Simulation summary

We ran r2SCAN on Ti4ZnSnC2 (#187) and found that its field gradient Vzz (Zn) is -10.5 ×10²¹ V/m², its field gradient's asymmetry (Zn) is 0.00, its quadrupole coupling size (Zn) is 31.1 MHz, its highest NQR line (Zn) is 9.33 MHz, its field gradient Vzz (Sn) is -29.8 ×10²¹ V/m² and its field gradient's asymmetry (Sn) is 0.00. When Nb3VS6 (P6322) is calculated with r2SCAN, the electrons per atom (filled shells, Nb 4d) is 4.2, the electrons per atom (filled shells, V 3d) is 3.8, the band centre from the Fermi level (filled shells, V 3d) is -2.66 eV, the electrons per atom (filled shells, S 3p) is 4.5 and the band centre from the Fermi level (filled shells, S 3p) is -4.59 eV. We ran r2SCAN on Nb2VPd (#123) and found that its interband ε2 (0.5 eV) is 79, its interband ε2 (0.75 eV) is 51, its interband ε2 (1 eV) is 46, its interband ε2 (1.25 eV) is 38, its interband ε2 (1.5 eV) is 37 and its interband ε2 (2 eV) is 35. We ran r2SCAN on MgIn2F8 (#12) and found that its mean Bader basin volume (Mg) is 4.5 Å³, its mean Bader basin volume (In) is 10.8 Å³ and its mean Bader basin volume (F) is 13.7 Å³.